[rev-vdW-DF2] ScMnPb (P63/mmc) (remark: doubtful: it includes the strain energy of another functional's geometry): E_f = -0.03 eV per atom